Calculated properties

Q: What does r2SCAN on HSE06 geometries give for a vanadium dopant on a zinc site in ZnO (charge +2, spin 1/2, about Cs symmetry, nucleus: V with 4 O at 1.80 to 1.82 Å, part of the defect and with the most spin) (remark: not checked against measurements)?
A: The CQ(⁵¹V) is -7.82 MHz.